W-Tc compound W4Tc (R-3m), (01-15) slab by r2SCAN meta-GGA → surface energy γ 3.32 J/m²
Ca3Al2Si3O12 garnet(110) surface, alternative termination by r2SCAN meta-GGA (remark: may be polar) → surface energy γ 2.28 J/m²
ytterbium scandium sulfide (YbSc2S4) (Pnma), (101) slab by r2SCAN meta-GGA → surface energy γ 0.71 J/m²
LiCdBi (P63mc), (11-20) surface by r2SCAN+D4 → surface energy γ 0.39 J/m²
ordered AgIn0.5Ga0.5Se2(110) surface (I-4) by r2SCAN+rVV10 (remark: perhaps lowered by a distortion) → surface energy γ 0.70 J/m²
sodium manganese aluminum oxide (NaMn3AlO8) (P-1), (010) slab by r2SCAN meta-GGA → surface energy γ 0.94 J/m²
NbMoMn4InSn(110) surface (P4/mmm) by r2SCAN meta-GGA → surface energy γ 1.54 J/m²
GaTi2SbO8 (P2/m), (10-1) surface by r2SCAN meta-GGA → surface energy γ 1.04 J/m²